First-principles data

Formula & Case & Theory & Remark & Result \\
\hline
amorphous SiO$_{2}$ with a methylated surface, used as a model of SiOCH, having 2.8 Si-CH$_{3}$ and 1.4 OH per square nanometer & reaction C2H3O2* + H2 → AcOH + H* at a full inhibitor layer of acetic acid (bound by AcOH + OH* → C2H3O2* + H2O; 0.7 per nm²), surface cell area 1.45 nm², p = 10 Pa & transition-state theory on r2SCAN+rVV10 & this method missed its lab check on layers' densities and losses; one patch of a glass that a learned potential made; the slab may have a lower form & log₁₀ of the net reaction rate per surface site (s⁻¹) at 150 °C, side reactions ignored -15.5; log₁₀ of the net reaction rate per surface site (s⁻¹) at 250 °C, side reactions ignored -12.2; log₁₀ of the net reaction rate per surface site (s⁻¹) at 350 °C, side reactions ignored -9.9; log₁₀ of the net reaction rate per surface site (s⁻¹) at 450 °C, side reactions ignored -8.2 \\
bare (0001) face of ruthenium & reaction HfCp(NMe2)3 → C11H22HfN3* + H* (by C-H scission; HfCp(NMe2)3 = (cyclopentadienyl)tris(dimethylamido)hafnium) at a full inhibitor layer of 2,2,6,6-tetramethyl-3,5-heptanedione (enol) (bound by Hthd → C11H19O2* + ½ H2; 1.9 per nm²), less one molecule per cell,, surface cell area 1.57 nm², p = 10 Pa & transition-state theory on r2SCAN+rVV10 & not checked against measurements; assumes that the H is carried off; the inhibitors move aside, over an unknown barrier; with estimated vibrations & log₁₀ of the net reaction rate per surface site (s⁻¹) at 150 °C, side reactions ignored 3.6; log₁₀ of the net reaction rate per surface site (s⁻¹) at 250 °C, side reactions ignored 4.1; log₁₀ of the net reaction rate per surface site (s⁻¹) at 350 °C, side reactions ignored 4.0 \\
amorphous Al2O3 with 7.2 OH per nm² & reaction BuNH2* → BuNH2 at a full inhibitor layer of butylamine (bound by BuNH2 + OH* → C4H10N* + H2O; 3.6 per nm²), 1.11 nm² cell & transition-state theory on HSE06-D3(BJ)//r2SCAN+rVV10 & r2SCAN+rVV10 missed its lab check on layers' densities and losses; no saddle was found; one patch of a glass that a learned potential made; other bonds change too; the loss may only thin the layer; the slab has a lower form & log₁₀ of the net reaction rate per surface site (s⁻¹) at 150 °C, side reactions ignored 4.1; log₁₀ of the net reaction rate per surface site (s⁻¹) at 250 °C, side reactions ignored 6.4; log₁₀ of the net reaction rate per surface site (s⁻¹) at 350 °C, side reactions ignored 8.0; log₁₀ of the net reaction rate per surface site (s⁻¹) at 450 °C, side reactions ignored 9.1 \\
bare (110) face of tungsten & reaction ZrCp(NMe2)3 → C11H22N3Zr* + H* (by C-H scission; ZrCp(NMe2)3 = (cyclopentadienyl)tris(dimethylamido)zirconium) at a full inhibitor layer of aniline (bound by aniline → C6H6N* + ½ H2; 2.0 per nm²), surface cell area 1.48 nm², p = 10 Pa & transition-state theory on r2SCAN+rVV10 & not checked against measurements; assumes that the H is carried off; its electronic state is in doubt; with estimated vibrations & log₁₀ of the net reaction rate per surface site (s⁻¹) at 150 °C, side reactions ignored 0.7; log₁₀ of the net reaction rate per surface site (s⁻¹) at 250 °C, side reactions ignored -0.8; log₁₀ of the net reaction rate per surface site (s⁻¹) at 350 °C, side reactions ignored -1.8 \\
bare a-HfO$_{2}$ & reaction Hf(NMe2)4 → Hf(NMe2)3* + NMe2* (Hf(NMe2)4 = tetrakis(dimethylamido)hafnium), surface cell area 1.19 nm², p = 10 Pa & transition-state theory on ωB97M-V//r2SCAN+rVV10 & r2SCAN+rVV10 missed its lab check on sticking probabilities; one patch of a glass that a learned potential made; other bonds change too; the adsorbed molecule has a nearly broken bond & log₁₀ of the net reaction rate per surface site (s⁻¹) at 150 °C, side reactions ignored 4.1; log₁₀ of the net reaction rate per surface site (s⁻¹) at 250 °C, side reactions ignored 4.1; log₁₀ of the net reaction rate per surface site (s⁻¹) at 350 °C, side reactions ignored 4.0; log₁₀ of the net reaction rate per surface site (s⁻¹) at 450 °C, side reactions ignored 4.0 \\
bare Cu(111) & reaction [C2H3O2]* + HfCp2Cl2 → Cl* + [C2H3O2]Hf(C5H5)2Cl* (HfCp2Cl2 = dichlorobis(cyclopentadienyl)hafnium) at a full inhibitor layer of acetic acid (bound by AcOH → C2H3O2* + ½ H2; 6.7 per nm²), 1.48 nm² cell, gas at 10 Pa & transition-state theory on r2SCAN+rVV10 & not checked against measurements; a higher saddle may lie on the way; a surface atom is drawn up, over an unknown barrier; an unconfirmed saddle; the product can fall back, so it assumes a further step that takes 1 s; with estimated vibrations & log₁₀ of the net reaction rate per surface site (s⁻¹) at 150 °C, side reactions ignored -22.9; log₁₀ of the net reaction rate per surface site (s⁻¹) at 250 °C, side reactions ignored -21.2; log₁₀ of the net reaction rate per surface site (s⁻¹) at 350 °C, side reactions ignored -20.1 \\
NH$_{2}$/NH-terminated amorphous Si$_{3}$N$_{4}$ (4.3 NH$_{2}$/nm², 4.3 NH/nm²) & reaction N-H* + MoCl5 → N-MoCl4* + HCl at a full inhibitor layer of trichloro(propyl)silane (bound by Si(nPr)Cl3 + H* → SiC3H7Cl2* + HCl; 2.6 per nm²), surface cell area 1.16 nm², p = 10 Pa & transition-state theory on optB88-vdW//r2SCAN+rVV10 & not checked against measurements; from a constrained structure, not a true saddle; its edge-sharing tetrahedra may be unusually reactive; one patch of a glass that a learned potential made; the slab has a lower form; with estimated vibrations & log₁₀ of the net reaction rate per surface site (s⁻¹) at 250 °C, side reactions ignored -13.0; log₁₀ of the net reaction rate per surface site (s⁻¹) at 400 °C, side reactions ignored -10.5; log₁₀ of the net reaction rate per surface site (s⁻¹) at 550 °C, side reactions ignored -9.0 \\
bare Mo(110) & reaction MoCp2H2 → C10H11Mo* + H* (by C-H scission; MoCp2H2 = bis(cyclopentadienyl)dihydridomolybdenum) at a full inhibitor layer of acetylacetone (enol) (bound by Hacac → C5H7O2* + ½ H2; 3.3 per nm²), 1.54 nm² cell, gas at 10 Pa & transition-state theory on optB88-vdW//r2SCAN+rVV10 & not checked against measurements; a higher saddle may lie on the way; a product has no bond to the surface, and might desorb; with estimated vibrations & log₁₀ of the net reaction rate per surface site (s⁻¹) at 150 °C, side reactions ignored -36.2; log₁₀ of the net reaction rate per surface site (s⁻¹) at 250 °C, side reactions ignored -29.5; log₁₀ of the net reaction rate per surface site (s⁻¹) at 350 °C, side reactions ignored -24.9 \\
pristine (100) surface of TiN & reaction HfCl4 → HfCl3* + Cl* at a full inhibitor layer of acetylacetone (enol) (bound by Hacac → C5H7O2* + ½ H2; 3.4 per nm²), surface cell area 1.78 nm², p = 10 Pa & transition-state theory on r2SCAN+rVV10 & not checked against measurements; from a constrained structure, not a true saddle; the product can fall back, so it assumes a further step that takes 1 s; with estimated vibrations & log₁₀ of the net reaction rate per surface site (s⁻¹) at 150 °C, side reactions ignored -13.7; log₁₀ of the net reaction rate per surface site (s⁻¹) at 250 °C, side reactions ignored -13.6; log₁₀ of the net reaction rate per surface site (s⁻¹) at 350 °C, side reactions ignored -13.5 \\
amorphous TiO2 with 4.1 OH per nm² & reaction Mo(CO)6 → Mo(CO)5* + CO, 1.46 nm² cell, gas at 10 Pa & transition-state theory on ωB97M-V//r2SCAN+rVV10 & r2SCAN+rVV10 missed its lab check on sticking probabilities; one patch of a glass that a learned potential made & log₁₀ of the net reaction rate per surface site (s⁻¹) at 150 °C, side reactions ignored -7.7; log₁₀ of the net reaction rate per surface site (s⁻¹) at 250 °C, side reactions ignored -6.3; log₁₀ of the net reaction rate per surface site (s⁻¹) at 350 °C, side reactions ignored -5.3; log₁₀ of the net reaction rate per surface site (s⁻¹) at 450 °C, side reactions ignored -4.6 \\
hydroxylated monoclinic ZrO2(-111), with 4.5 bridging OH per nm² & reaction [C4H9S]* + Ru(tmm)(CO)3 → [C4H9S]Ru(tmm)(CO)2* + CO (Ru(tmm)(CO)3 = tricarbonyl(trimethylenemethane)ruthenium) at a full inhibitor layer of butanethiol (bound by BuSH + OH* → C4H9S* + H2O; 3.0 per nm²), less one molecule per cell,, 1.33 nm² cell, gas at 10 Pa & transition-state theory on r2SCAN+rVV10 & not checked against measurements; an unconfirmed saddle; with estimated vibrations & log₁₀ of the net reaction rate per surface site (s⁻¹) at 150 °C, side reactions ignored -9.2; log₁₀ of the net reaction rate per surface site (s⁻¹) at 250 °C, side reactions ignored -7.6; log₁₀ of the net reaction rate per surface site (s⁻¹) at 350 °C, side reactions ignored -6.6 \\